DFT results

Within harmonic transition-state theory on r2SCAN+rVV10//rev-vdW-DF2, OCHC(O)O* dissociation to CHC(O)O* + O* at the (111) surface of copper (remark: the same calculation in rev-vdW-DF2 missed its lab check on barriers) is found to have a log₁₀ of the forward rate constant kf (s⁻¹) at 200 °C of -5.0, a log₁₀ of the forward rate constant kf (s⁻¹) at 300 °C of -2.1, a log₁₀ of the forward rate constant kf (s⁻¹) at 400 °C of 0.0 and a log10 of the reverse rate coefficient in s⁻¹ per surface site at 300 °C, for unit coverages of the reacting species of 3.5. the elementary step SiI3CH3* + * → SiI2CH3* + I* on Mo3Si(110) with Si termination was studied in harmonic transition-state theory on RPBE//rev-vdW-DF2, where its log₁₀ of the forward rate constant kf (s⁻¹) at 200 °C equals 12.1, its log₁₀ of the forward rate constant kf (s⁻¹) at 300 °C equals 12.2, its log₁₀ of the forward rate constant kf (s⁻¹) at 400 °C equals 12.2, its log10 of the reverse rate coefficient in s⁻¹ per surface site at 300 °C, for unit coverages of the reacting species equals 5.6 and its reactive sticking coefficient at 300 °C (log10) equals -1.3.